First-principles data

When the Ta-W-Ti compound Ta3W2Ti (P3m1, no. 156) is calculated with HSE06 (remark: doubtful: it includes the strain energy of another functional's geometry), the ΔHf is 0.01 eV/atom. When magnesium palladium silicide (Mg2PdSi2) (P4/mbm, no. 127) is calculated with r2SCAN, the N(E) within ~0.2 eV of EF is 0.295 states/eV per atom. We ran PBEsol on Ta3Ir (Pm-3n) (remark: without LO-TO splitting) and found that its highest Γ-point phonon frequency is 277 cm^-1. When Co2CaGeP (I4mm, no. 107) is calculated with PBEsol (remark: without LO-TO splitting), the highest Γ-point phonon frequency is 385 cm^-1.